crystal, space group, theory, maximum-to-median ratio of the three principal plasma frequencies
AgBi2K4Sn, "Pma2, no. 28", r2SCAN+rVV10, 3.0
Y5C2I8, C2/m, r2SCAN+rVV10, 8.2
NbWO2Cl4, Cm, r2SCAN+rVV10, 6.9
RbS8W4, "P-1, no. 2", r2SCAN+rVV10, 6.9
CuTh2Te6, P21/m, r2SCAN+rVV10, 16.1